Calculated properties

WMo5N3 in P3m1, neutral vacancy on the W sublattice (V_W), 36-atom cell by r²SCAN => mean outward shift of the defect site's first shell of neighbours 0.021 Å, largest shift of a host atom 0.101 Å
Nb2CrIr9 in P4/mmm, neutral vacancy on the Ir sublattice (V_Ir) (site 3 of 4), 48-atom cell by r²SCAN => mean outward shift of the defect site's first shell of neighbours -0.030 Å, largest shift of a host atom 0.077 Å
InAl2AsSb2 in P1, neutral vacancy on the In sublattice (V_In) (site 1 of 2), 24-atom cell by r²SCAN => mean outward shift of the defect site's first shell of neighbours -0.289 Å, largest shift of a host atom 0.536 Å
Co6AlGe in P4/mmm, neutral Co vacancy (site 2 of 3), 32-atom cell by GGA-PBEsol => mean outward shift of the defect site's first shell of neighbours 0.023 Å, largest shift of a host atom 0.075 Å
Y3Sc4N7 in R-3m, neutral Y-on-Sc antisite defect (Y_Sc) (site 1 of 2), 42-atom cell by r²SCAN => mean outward shift of the defect site's first shell of neighbours 0.070 Å, largest shift of a host atom 0.076 Å
Ga2Al3N5 in R3m, neutral Ga vacancy (site 1 of 2), 40-atom cell by r²SCAN => mean outward shift of the defect site's first shell of neighbours 0.179 Å, largest shift of a host atom 0.242 Å
PbCd5Se6 in R3, neutral vacancy on the Cd sublattice (V_Cd) (site 2 of 3), 24-atom cell by HSE06 => mean outward shift of the defect site's first shell of neighbours 0.015 Å, largest shift of a host atom 0.337 Å
Mg3S2Se in Cc, neutral S vacancy (site 2 of 2), 48-atom cell by HSE06 => mean outward shift of the defect site's first shell of neighbours -0.202 Å, largest shift of a host atom 0.250 Å